Simulation summary

Task: estimate the r2SCAN+D3(BJ) result for ordered WSe₀.₅Te₁.₅ (space group Pm).
Answer: formation energy -0.2 eV per atom